PBEsol gives a sheet of Hf2Se3S (+0.8% uniaxial strain along a shortest lattice vector) an average electron effective mass of 0.31 mₑ.
PBE predicts that SnGe3Se3Te in Pm (+3.6% shear strain between [100] and [010]) (remark: doubtful: the gap is so narrow that the bands may be inverted) has an average electron effective mass of 0.27 mₑ.
GLLB-SC predicts that cubic ScLiAg2Cl6 in Fm-3m (at 6 GPa) has an average electron effective mass of 0.38 mₑ.
rev-vdW-DF2 predicts that trigonal W2Se3Te in P3m1 (-3% uniaxial strain along [11-20]) has an average electron effective mass of 0.45 mₑ.
PBE gives orthorhombic GeHf2O6 in C222 (at 0.5 GPa) an average electron effective mass of 0.62 mₑ.
r²SCAN+D3(BJ) gives orthorhombic ScHO2 in Cmc21 (at 6 GPa) (remark: doubtful) an average electron effective mass of 1.65 mₑ.
PBEsol gives tetragonal Ag2MgSiSe4 in I-4 an average electron effective mass of 0.13 mₑ.
PBE predicts that rhombohedral BiLi6RbO6 in R-3m (on the lattice of KLi6BiO6) has an average electron effective mass of 0.48 mₑ.
PBEsol gives orthorhombic SnGeO4 in Cmmm (-1.5% biaxial strain in the (010) plane) an average electron effective mass of 0.19 mₑ.
revPBE+D3 predicts that trigonal sulphur in P3221 (at 1.5 GPa) has an average electron effective mass of 1.01 mₑ.
PBE gives cubic sodium hexafluoroantimonate(V) in Fm-3m an average electron effective mass of 0.90 mₑ.
PBE predicts that monoclinic Al2Sc5N7 in C2/m has an average electron effective mass of 0.28 mₑ.